Y2Ni4ZnGa3 [P-4m2] / r2SCAN meta-GGA / field gradient Vzz (Y): 3.33 ×10²¹ V/m² / field gradient's asymmetry (Y): 0.10 / field gradient Vzz (Zn): -2.32 ×10²¹ V/m² / field gradient's asymmetry (Zn): 0.00 / quadrupole coupling size (Zn): 6.84 MHz / highest NQR line (Zn): 2.05 MHz
tetragonal ThCu2Sn2 [P4/nmm, #129] / r2SCAN meta-GGA / field gradient Vzz (Th): 10.3 ×10²¹ V/m² / field gradient's asymmetry (Th): 0.00 / quadrupole coupling size (Th): 773 MHz / highest NQR line (Th): 232 MHz
monoclinic Y3FeSi3 [C2/m, #12] / r2SCAN meta-GGA / field gradient Vzz (Fe): -2.77 ×10²¹ V/m² / field gradient's asymmetry (Fe): 0.53
monoclinic NaTeO2Cl [P21/m, #11] / r2SCAN meta-GGA / field gradient Vzz (Cl): -2.48 ×10²¹ V/m² / field gradient's asymmetry (Cl): 0.29 / quadrupole coupling size (Cl): 4.90 MHz / highest NQR line (Cl): 2.49 MHz
orthorhombic MnFeAlB2 [Amm2, #38] / r2SCAN meta-GGA / field gradient Vzz (Al): -0.90 ×10²¹ V/m² / field gradient's asymmetry (Al): 0.03 / quadrupole coupling size (Al): 3.20 MHz / highest NQR line (Al): 0.961 MHz
HfZr2Ni4Bi2Sb2 [I-42m] / r2SCAN meta-GGA / field gradient Vzz (Bi): 21.3 ×10²¹ V/m² / field gradient's asymmetry (Bi): 0.39 / quadrupole coupling size (Bi): 217 MHz / highest NQR line (Bi): 35.7 MHz / field gradient Vzz (Sb): -8.49 ×10²¹ V/m² / field gradient's asymmetry (Sb): 0.81
monoclinic Ag6Au3In2 [C2/m, #12] / r2SCAN meta-GGA / field gradient Vzz (In): 1.27 ×10²¹ V/m² / field gradient's asymmetry (In): 0.47 / quadrupole coupling size (In): 23.8 MHz / highest NQR line (In): 3.89 MHz
monoclinic YCuZn [C2/m, #12] / r2SCAN meta-GGA / field gradient Vzz (Y): 2.18 ×10²¹ V/m² / field gradient's asymmetry (Y): 0.04 / field gradient Vzz (Cu): 5.67 ×10²¹ V/m² / field gradient's asymmetry (Cu): 0.03 / quadrupole coupling size (Cu): 30.2 MHz / highest NQR line (Cu): 15.1 MHz